| compound | method | remark | substitutional aluminum energy relative to the most stable aluminum state there [eV] | E(Al_Mo + V_Mo pair) − E(most stable Al state there) [eV] |
|---|---|---|---|---|
| Al diffusion along the bcc Mo Σ3[11̄0](112) STGB | RPBE | the same calculation in r2SCAN missed its lab check | 0.00 | 2.35 |